TiNbCN (110) surface [P4/mmm], 6.6 Å thick by DFT (PBE) => density of states within about 0.2 eV of the Fermi level 0.409 states/eV per atom
titanium monosilicide [Cmmm] by DFT (PBEsol) => density of states within about 0.2 eV of the Fermi level 0.569 states/eV per atom, mean Fermi velocity 4.143 10⁵ m/s
TiAu₄ [I4/m] by DFT (PBEsol) (remark: doubtful) => density of states within about 0.2 eV of the Fermi level 0.476 states/eV per atom
nickel trialuminide (010) surface [Pnma], 3.7 Å thick by DFT (PBE) => density of states within about 0.2 eV of the Fermi level 0.842 states/eV per atom